First-principles data

compound	space group	case	method	DOS near EF (about ±0.2 eV) [states/eV per atom]	mean Fermi speed [10⁵ m/s]
nickel trialuminide	R-3m, No. 166	+1.5% uniaxial strain along [0001], other dimensions held	WC	0.339	6.593